Computed values

1. hydroxylated α-cristobalite SiO$_{2}$(101) (single silanols, 4.9 OH/nm²), band of the antisymmetric Si-O stretch of O bonded to two Si (one mode per cell) at the reacting site after the step Si-O-H* + HfCl4 → Si-O-HfCl3* + HCl (earlier: SiCl4 binds at O-H and loses Cl as HCl, then H2O replaces the grafted group's Cl with OH, releasing HCl (three times)), 1.6 nm² cell: r²SCAN+rVV10 (remark: the product may have lower forms) avg. bond length (stretching bonds) 1.606 angstrom, bond-parallel Cartesian force constant k$_{∥}$ between the two bonded atoms 27.5 eV/Å², contribution of the assigned motion to the band 74 %
2. nonpolar layered hexagonal AlN with its layers held flat and titanium substituting for 2.08% of the cations and carbon for 2.08% of the anions, stress-free, one quasi-random Al47TiCN47 cell: DFT-r2SCAN (remark: not checked against measurements) unit-cell dimension a 3.299 angstrom, c-axis length 4.151 angstrom
3. Si0.5Ge0.5(100)-(2×1), with one F on each dimer atom, etch step (*Si)GeF3 + *Ge-F → *Si + *Ge + GeF4(g) (GeF4 leaving, with a neighbour's F; once the site has reacted with 2 F2), at the Ge that starts bonded to F at 1.70, F at 1.76, F at 1.76, F at 2.27 and Si at 2.37 Å, whose 2.37 Å bond breaks, 1.22 nm² cell: HSE06-D3(BJ)//r²SCAN+rVV10 (remark: its k-points omit Γ, so the gap may be too wide; one random arrangement of the alloy) calculated E$_{g}$ of the thin slab before reaction, surface states included 2.08 eV, position of the slab's highest filled level prior to reaction, with the vacuum level set to zero -7.63 eV, lowest unoccupied level of the slab relative to the vacuum level before reaction -5.55 eV
4. tetragonal STO (space group I4/mcm), $\mathrm{Os_{Ti}}$, net spin 0 μB at charge +4 and 1 μB at charge +3: DFT-HSE06 (remark: depends on the cell's size; may include a distortion of the host itself) mass-weighted lattice relaxation ΔQ between the +4 and +3 charge states 1.62 amu^½ Å, peak atomic displacement for the +4/+3 charge-state pair 0.07 angstrom
5. ligand-exchange pathway from TiF$_{4}$ + TiCl$_{4}$ to TiClF$_{3}$ + TiCl$_{3}$F in the gas phase: ωB97X-D3(BJ) relative entropy ΔS of the singlet TS in step 1 of 2 at 298 K and 1 bar (separated reactants as zero) -142.0 J/(mol K), zero-point vibrational energy (ZPVE) of the transition state relative to the separated reactants for singlet step 1 of 2 1.8 kJ mol⁻¹
6. β-Si$_{3}$N$_{4}$ (0001) surface with NH$_{2}$ and NH densities of 6.0 and 6.0 nm⁻², respectively, reaction Cr(CO)6 → Cr(CO)5* + CO (neutral ligand's displacement), 1.50 nm² cell: RPBE//r²SCAN+rVV10 (remark: not checked against measurements) activation barrier relative to the adsorbed state 1.76 eV, transition-state energy relative to the separated reactants 2.03 eV, energy barrier of the reverse surface reaction, from adsorbed products 0.44 eV, overall kinetic barrier for reaction and desorption (largest cumulative climb between any state and a later one) 2.03 eV
7. hydroxylated monoclinic HfO2(-111), with 2.3 terminal OH and 2.3 bridging OH per nm², surface Hf atom (bonded to 6 O, and to N of the adsorbate; 1.8 Å below the adsorbate-free surface's top heavy atom; one of 2 alike) beside the adsorbed product of the step O-H* + ZrCp(NMe2)3 → O-Zr(C5H5)(NMe2)2* + HNMe2, coverage 0.76 per nm²: HSE06 ΔSCF on r²SCAN+rVV10 geometries (remark: its lab check passed, but had no case like this; the product may have lower forms; less sure for a transition metal in a compound) hafnium 4f7/2 core-electron binding energy shift (ΔCEBE) from the same level in the substrate 0.02 eV
8. the aqueous oxidation of the Si-H bond of SiH(GeH3)2-H (a cluster model of SiGe) by H2O2 with NH3, 3 further explicit waters, etchant at 1 mol/L, its parts already together, multistep oxidation: ωB97M-V/C-PCM//B3LYP-D4 (remark: this method missed its lab check; the change with temperature is unreliable) base-10 logarithm of the per-bond Eyring rate in s⁻¹ at 80 °C and a pre-associated etchant concentration of 1 mol L⁻¹ -6.3
9. monoclinic zirconium dioxide, $\mathrm{Nb_{Zr}}$, net spin 1 μB at charge 0 and 2 μB at charge -1: DFT-HSE06 (remark: such barriers missed their lab check, and real ones can be far lower) classical activation energy for electron capture at charge 0, from the CC diagram 0.00 eV, electron capture barrier from Marcus theory (initial charge state 0) 0.00 eV
10. oxidative attack of aqueous H$_{2}$O$_{2}$, together with NH$_{3}$, on the Si–Ge bond of the SiGe model cluster Si(OH)$_{3}$-GeH$_{3}$, 3 further explicit waters, etchant at 1 mol/L, its parts already together, multistep oxidation: ωB97M-V/SMD//B3LYP-D4 (remark: this method missed its lab check; the change with temperature is unreliable; ωB97M-V's barriers for Ge and SiGe are far above those from measured etch rates) Gibbs free energy of activation ΔG‡ at 80 °C for the greatest climb from the reactants or any previously reached minimum 67.4 kJ mol⁻¹, base-10 logarithm of the per-bond Eyring rate in s⁻¹ at 80 °C and a pre-associated etchant concentration of 1 mol L⁻¹ 2.9
11. N-on-O substitutional defect near the amorphous Al$_{2}$O$_{3}$/amorphous InGaZn$_{4}$O$_{7}$ heterointerface, 0.0 Å into the amorphous Al2O3 from interface 1, at a site bonded to 2 Al + 2 Zn: DFT-HSE06 (remark: one site in one model; shallow levels aren't counted; includes a wider rearrangement of the stack; a more oxidized form may be more stable) stable defect charge at E$_{F}$ − E$_{V}$ = 0, with E$_{V}$ that of a-InGaZn$_{4}$O$_{7}$ 3 e, equilibrium charge state at E$_{F}$ = E$_{C}$ in a-InGaZn$_{4}$O$_{7}$ -1 e
12. cubic calcium fluoride, $\mathrm{Au_{Ca}}$: DFT-r2SCAN (remark: this charge state isn't settled) net atomic charge of Au from Bader analysis, defect charge state +2 1.90 e, net atomic charge of Au from Bader analysis, defect charge state +1 1.61 e
13. a shorted capacitor of polar (Pca21) Hf0.5Zr0.5O2 (111) between Pt(111) electrodes, 6 cation planes thick, ordered alloy, fcc Pt strained to fit the film, abrupt single-domain model, polarization counted from cubic fluorite, with 1/2 O removed for each outermost cation at its top interface: LDA on r²SCAN+rVV10 geometries (remark: not checked against measurements; an electrode reconstructed; such voltages were far off in lab checks, mostly with the wrong sign) (φ$_{n}$^top − φ$_{n}$^bottom)/e at zero displacement field -0.21 V
14. Si dangling bond back-bonded to three O atoms near the interface of SiO$_{2}$ on Si$_{0.75}$Ge$_{0.25}$(110) strained to Si, 4.3 Å into the amorphous SiO2 from interface 2, total charge 0, reaction: Si-H + H′2 → Si-H′ + HH′: r²SCAN+rVV10 + transition-state theory with a kT/h prefactor (remark: one path at one site in one model; the same calculation in HSE06 missed its lab check) log10(k$_{f}$/s⁻¹) with zero-point energy correction at 125 °C -19.0, log10(k$_{f}$/s⁻¹) with zero-point energy correction at 400 °C -5.7, decadic logarithm of the ZPVE-corrected rate constant of the reverse reaction in s⁻¹ at 125 °C -17.8, decadic logarithm of the ZPVE-corrected rate constant of the reverse reaction in s⁻¹ at 400 °C -5.0
15. Ni_3 cluster on the clean RuO$_{2}$(110) surface, lowest form found, unreacted with the surface: RPBE (remark: the same calculation in r2SCAN+rVV10 missed its lab check; rests on an intact structure that is metastable against reacting with the surface; the slab's magnetism may be an artefact) E$_{b}$ = [n E$_{adatom}$/slab − E$_{cluster}$/slab − (n − 1) E$_{slab}$]/n 0.40 eV, detachment energy of one atom to an isolated adatom 0.81 eV, energy per atom relative to the bulk metal 1.10 eV, cohesive energy per atom of the adsorbed cluster, including its bonding to the surface, vs. free atoms (positive = bound) 3.03 eV
16. supported Mo_2 cluster on bare hex-La$_{2}$O$_{3}$(0001), lowest flat-lying form: r²SCAN+rVV10 d$_{min}$(Mo-Mo) in the cluster 2.01 angstrom, nearest-neighbor distance to a surface O atom 2.11 angstrom, q$_{B}$(cluster) 0.33 e, cluster-projected net spin moment, Hirshfeld scheme 0.0 μB, adhesion energy relative to the free cluster frozen in its supported geometry (positive = bound) 2.31 eV